Computed values

formula  symmetry  system  theory  remark  result
Sc3ZrO  Cm  neutral O vacancy (next to 5 Sc and 1 Zr), 30-atom cell  vdW-DF  -  N(E) within ~0.4 eV of E_F 1.170 states/eV per atom
Ag2Pd7Ba3  C2/m  Zn at the Ag position, site fraction 1/6  DFT-r2SCAN  -  N(E) within ~0.4 eV of E_F 0.263 states/eV per atom
Cu2AgI2Br2  Cmm2  -  DFT-PBEsol  -  N(E) within ~0.4 eV of E_F 0.767 states/eV per atom
CuAuCaGe2  I-4m2  neutral Cu vacancy, 25-atom host supercell  DFT-PBEsol  -  N(E) within ~0.4 eV of E_F 0.360 states/eV per atom
Mo4V  R-3m  -  DFT-PBEsol  -  N(E) within ~0.4 eV of E_F 0.566 states/eV per atom
SiBi3O7  P63  neutral O vacancy (3-fold site), 44-atom cell  DFT (LDA)  -  N(E) within ~0.4 eV of E_F 0.372 states/eV per atom
Ir3VCa2  P6_3/mmc  -  MS-B86bl  -  N(E) within ~0.4 eV of E_F 0.732 states/eV per atom
Y4TeSe2  R-3m  -  DFT-PBEsol  -  N(E) within ~0.4 eV of E_F 0.604 states/eV per atom
HfNi2Ge2  I4/mmm  neutral Ge on the Ni site, 25-atom host supercell  HSE12s  -  N(E) within ~0.4 eV of E_F 0.255 states/eV per atom
Pd7Pt5  Cm  -  HSE12  -  N(E) within ~0.4 eV of E_F 1.064 states/eV per atom
Mo3Ta2S10  Cm  -  rVV10  -  N(E) within ~0.4 eV of E_F 0.385 states/eV per atom; Voigt–Reuss–Hill shear modulus 34.00 GPa; Young's modulus E in the Hill approximation 84.96 GPa; Poisson's ratio from the Hill-averaged bulk and shear moduli 0.249
Y2HfN3  P-3m1  -  DFT-PBEsol  -  N(E) within ~0.4 eV of E_F 0.182 states/eV per atom
RuLiO3  R-3c  -  HSEsol+SOC  doubtful: a missing or small moment may come from starting with too little spin, or none  N(E) within ~0.4 eV of E_F 0.286 states/eV per atom
Pt7Ti  C2/m  -  DFT-HSE06  -  N(E) within ~0.4 eV of E_F 0.594 states/eV per atom
Ga6Nb12BC5  P-31m  -  DFT-r2SCAN  -  N(E) within ~0.4 eV of E_F 0.386 states/eV per atom
Ir8Nb  I4/mmm  neutral Ir vacancy (next to 11 Ir and 1 Nb), 27-atom host supercell  MS0  -  N(E) within ~0.4 eV of E_F 0.946 states/eV per atom
Te3As4  C2/m  -  MS0  -  N(E) within ~0.4 eV of E_F 0.174 states/eV per atom
In2Pd3La  P6_3/mmc  Cd at the In position, 6.25% Cd-doped  r2SCAN+SOC  -  N(E) within ~0.4 eV of E_F 0.488 states/eV per atom
CoRu5Ta2  P4/mmm  -  DFT-r2SCAN  -  N(E) within ~0.4 eV of E_F 1.089 states/eV per atom
Sn5Ge9  Imm2  Al at the Sn position (site 3 of 5), site fraction 1/10  DFT-PBEsol  -  N(E) within ~0.4 eV of E_F 0.158 states/eV per atom
Y6As2PS3  P-1  neutral As vacancy, 36-atom host supercell  DFT-r2SCAN  -  N(E) within ~0.4 eV of E_F 0.335 states/eV per atom
BiPd4La2Sb3  P-4m2  Au at the Pd position (site 2 of 3), site fraction 1/16  DFT-r2SCAN  -  N(E) within ~0.4 eV of E_F 0.401 states/eV per atom
Cu2Mg2Ca  I4/mmm  Co at the Cu position, site fraction 1/10  DFT-PBEsol  -  N(E) within ~0.4 eV of E_F 0.510 states/eV per atom
AlAg2Y3  P4/mmm  -  DFT-r2SCAN  -  N(E) within ~0.4 eV of E_F 0.618 states/eV per atom
Ti3CN2  P2_1/m  Cl at the C position, site fraction 1/4  DFT-HSE06  -  N(E) within ~0.4 eV of E_F 0.281 states/eV per atom
W3Nb2Si3C8  P3m1  In at the Nb position (site 1 of 2), 12.5% In-doped  DFT-PBEsol  -  N(E) within ~0.4 eV of E_F 0.441 states/eV per atom
Al5PdZr  P4/mmm  Ni at the Al position (11-fold site), site fraction 1/20  vdW-DF-cx  -  N(E) within ~0.4 eV of E_F 0.326 states/eV per atom
AlMo2  P-3m1  neutral Mo vacancy, 27-atom host supercell  r2SCAN+SOC  -  N(E) within ~0.4 eV of E_F 0.497 states/eV per atom
AlCuTi2  P3m1  neutral Al vacancy (next to 6 Al, 3 Cu and 3 Ti), 32-atom host supercell  DFT-HSE06  -  N(E) within ~0.4 eV of E_F 0.643 states/eV per atom
NiCu3  R-3m  Pt substituting for Cu (site 3 of 4), 4.17% Pt  DFT-PBEsol  -  N(E) within ~0.4 eV of E_F 0.658 states/eV per atom
A15 AuNb3  -  vanadium at the Nb position, 16.7% V-doped  DFT (LDA)  -  N(E) within ~0.4 eV of E_F 1.218 states/eV per atom; spin polarisation near the Fermi level 4.11 %; total magnetic moment per cell 1.154 μB; highest spin moment of any atom 0.644 μB
ordered Hf0.5Ti0.5Ge0.25Si1.75  C2  -  DFT-PBEsol  -  N(E) within ~0.4 eV of E_F 0.347 states/eV per atom